2H-WSe2 [P63/mmc], interstitial Ti / r2SCAN+rVV10 / minimum Ti–Se interatomic distance in charge state +1: 2.59 angstrom
amorphous In-Ga-Zn oxide (In:Ga:Zn = 2:1:2), O atom (bonded to 1 In, 1 Ga and 2 Zn; 2.52 Å from the defect) at an O vacancy holding one H (charge -1; as H on metal; the missing O was bonded to 2 In and 2 Zn; nearest metals Zn at 2.0 Å, In at 2.1 Å, In at 2.3 Å, Zn at 2.4 Å and Ga at 2.7 Å) / LAK on r2SCAN geometries (remark: such values missed their lab check; a learned potential made the glass; it may ionize in a larger cell; metals trap two of the electrons, and in HSE06 such forms are almost never as stable as charge +1) / C_Q(¹⁷O): 2.59 MHz